HSE06 hybrid DFT predicts that an N atom (bonded to 1 Ge at 1.78 Å and 3 Ga at 2.04 to 2.06 Å; bonded to the added Ge; 1.3 Å into the GaN from the interface at the Ga face (0001) of GaN) at a Ga dangling bond (backed by three N) with Ge in place of the Ga (charge +2; 1.2 Å into the GaN from the interface at the Ga face (0001) of GaN) in a stack of SiO2/GaN (polar faces) (remark: one small model of the interface) has an IAO partial charge on N in the ground state of -0.84 e.